At the HSE06 level, a complex of Si on the Hf site and W on the Hf site in HZO (HfZrO4) (Pc) (compositionally ordered alloy) shows a metastable (-2/-1) defect level above the top of the valence band of 5.09 eV, a metastable (-2/-1) defect level below the bottom of the conduction band of 0.49 eV, a metastable (-5/-4) defect level above the top of the valence band of 5.47 eV and a metastable (-5/-4) defect level below the bottom of the conduction band of 0.11 eV. According to r²SCAN with HSE06 band edges, Ca on Y's site in Y2(CN2)3 (C2/m) (remark: further charges may be stable) has a ZPL energy for electron capture by the 0 charge state of 2.66 eV, a structural relaxation energy after a defect of charge 0 captures an electron of 0.61 eV, a ⟨ħω⟩ (e⁻ capture, initial q = 0) of 52 meV, a lower bound on the Huang–Rhys factor S for electron capture in charge state 0 of 11.6, a classical ΔEb for nonradiative electron capture at charge 0 of 1.73 eV and a luminescence band maximum for radiative capture of an electron by the defect with charge 0 of 2.05 eV. At the r²SCAN+rVV10 level, the (10-10) surface of CdS (P63mc) (ending in half a plane of CdS over CdS, from the bulk band edges) shows an ionization potential of 6.38 eV. As measured, CdS (phase not stated) has an ionisation energy of 7.26 eV (photothreshold). At the r²SCAN+rVV10 with HSE06 band edges level, interstitial P in wurtzite InP (P63mc) (remark: further charges may be stable) shows a ZPL energy for electron capture by the +1 charge state of 0.81 eV, a structural relaxation energy after a defect of charge +1 captures an electron of 1.17 eV, a ⟨ħω⟩ (e⁻ capture, initial q = +1) of 9 meV, a lower bound on the Huang–Rhys factor S for electron capture in charge state +1 of 125.9 and a classical ΔEb for nonradiative electron capture at charge +1 of 0.03 eV.